Calculated properties

nickel monoaluminide (R3̄m) by r2SCAN -> DOS near EF (about ±0.2 eV) 0.379 states/eV per atom, average Fermi velocity 6.633 10⁵ m/s, total-energy difference E − E_P213 239.8 meV atom⁻¹
Pt5TlSi (P4/mmm), +2.25% biaxial strain in the (001) plane, other dimensions held by PBE+rVV10L -> DOS near EF (about ±0.2 eV) 0.525 states/eV per atom
La2TiBiO6 (P4/mmm) by WC -> DOS near EF (about ±0.2 eV) 0.517 states/eV per atom
CN₂NbTa₂ (Pm), (100)-plane biaxial strain: +3%, cell clamped out of plane by LDA -> DOS near EF (about ±0.2 eV) 0.241 states/eV per atom
zinc ruthenium phosphide (ZnRuP₂) (R3m) by PBEsol -> DOS near EF (about ±0.2 eV) 0.705 states/eV per atom, average Fermi velocity 3.868 10⁵ m/s
Pt2Mo-type Ni₂V, (010)-plane biaxial strain: +1.5%, cell clamped out of plane by PBE -> DOS near EF (about ±0.2 eV) 0.885 states/eV per atom, average Fermi velocity 3.350 10⁵ m/s
ordered Sr₀.₅Ca₀.₅Al₂Si₂ (P2/m), (001)-plane biaxial strain: -3%, cell clamped out of plane by revTPSS (remark: doubtful) -> DOS near EF (about ±0.2 eV) 0.109 states/eV per atom
Li2PbSi (P63/mmc), at 0.5 GPa by PBE (remark: doubtful) -> DOS near EF (about ±0.2 eV) 0.362 states/eV per atom
intermetallic NbPtNi (Imm2), same cell size and shape as VPtNi by PBEsol -> DOS near EF (about ±0.2 eV) 0.595 states/eV per atom, average Fermi velocity 5.148 10⁵ m/s
tungsten(IV) sulfide (P3̄m1) by r2SCAN -> DOS near EF (about ±0.2 eV) 0.372 states/eV per atom
V3B2 (P4/mbm), +1.5% shear strain between [001] and [100] by BLYP -> DOS near EF (about ±0.2 eV) 0.361 states/eV per atom
Sn3C2Ge (P3m1) by r2SCAN -> DOS near EF (about ±0.2 eV) 0.190 states/eV per atom
Cl₂NbSb₂Sc (P6̄m2), same cell size and shape as ScNbAs₂Cl₂ by WC -> DOS near EF (about ±0.2 eV) 0.658 states/eV per atom
ordered ZnS₀.₅Se₀.₅ (R3̄m) by PBE -> DOS near EF (about ±0.2 eV) 0.215 states/eV per atom, average Fermi velocity 3.821 10⁵ m/s
intermetallic V₃Pb (P6₃/mmc), (0001)-plane biaxial strain: +1% by r2SCAN -> DOS near EF (about ±0.2 eV) 1.127 states/eV per atom, E(ε) − E(0) 1.937 meV atom⁻¹, average in-plane stress (σxx + σyy)/2 (tensile > 0) 2.160 GPa
ordered Si₀.₅Ge₀.₅ (R3̄m), same cell size and shape as SiSn by PBEsol+SOC -> DOS near EF (about ±0.2 eV) 0.048 states/eV per atom
hafnium indium nitride (Hf₃InN₄) (Pm3̄m) by PBEsol -> DOS near EF (about ±0.2 eV) 0.276 states/eV per atom
intermetallic Ag₄CuNiSn₂ (Pm), (100)-plane biaxial strain: +1.6% by PBE -> DOS near EF (about ±0.2 eV) 0.366 states/eV per atom, E(ε) − E(0) 2.336 meV atom⁻¹, average in-plane stress (σxx + σyy)/2 (tensile > 0) 1.421 GPa
Mn₂PbSb (P6̄m2) by PBE -> DOS near EF (about ±0.2 eV) 0.525 states/eV per atom, average Fermi velocity 5.026 10⁵ m/s, electron spin polarization in an energy window around EF -10.76 %, largest local spin magnetic moment μ_spin 3.385 μ_B
GeMo₃NbSi₃ (Pm) by r2SCAN -> DOS near EF (about ±0.2 eV) 0.444 states/eV per atom
InTe (Fm-3m), -1% biaxial strain in the (001) plane by PBE -> DOS near EF (about ±0.2 eV) 0.489 states/eV per atom, E(ε) − E(0) 1.464 meV atom⁻¹, average in-plane stress (σxx + σyy)/2 (tensile > 0) -0.734 GPa
γ-N₃Nb₄ (I4/mmm) by LDA -> DOS near EF (about ±0.2 eV) 0.404 states/eV per atom
Zr2Si3C3Sn2 (P3m1), at 2 GPa by r2SCAN -> DOS near EF (about ±0.2 eV) 0.491 states/eV per atom
Ga₂NP (P3̄m1), at 1.5 GPa by PBEsol -> DOS near EF (about ±0.2 eV) 0.299 states/eV per atom